Bi substituting for Po (next to 2 La and 4 Y) in LaY3Po4 (Pm-3m) (1 in 16) was studied in AM05, where its density of states within about 0.4 eV of the Fermi level equals 0.712 states/eV per atom.
Within GGA-PBEsol, RhNaRb2Br6 (P-3m1, trigonal) is found to have a mean electron mass of 1.00 m_e.